{"formula": "Ag2InAlTe2Se2", "sg": "P1", "xc": "GGA-PBEsol", "electron effective mass [electron masses]": 0.06}
{"formula": "In2C3N6", "sg": "C2/m", "xc": "evGW0@PBEsol", "theoretical smallest direct gap [eV]": 3.310}
{"formula": "Sr2CaAl", "sg": "P4mm", "xc": "r²SCAN", "lowest optical phonon at the zone centre (negative if imaginary) [cm⁻¹]": 57.52}
{"formula": "La2Al3Si", "sg": "Pmm2", "xc": "HISS", "remark": "doubtful", "density of states within about 0.2 eV of the Fermi level [states/eV per atom]": 0.315}